With PBE, we obtain for the (010) surface plane of orthorhombic Co4Pd intermetallic [Immm] (film 5.3 angstroms in thickness) an E_surf of 2.25 J/m². Calculations on the neutral Si vacancy (VSi) (next to 6 Ni and 3 Pd) in trigonal palladium nickel silicide PdNiSi [P31m] (27-atom simulation cell) with PBE yield an average outward displacement of the defect's nearest neighbors of -0.040 Å and a largest host-atom relaxation distance of 0.056 Å.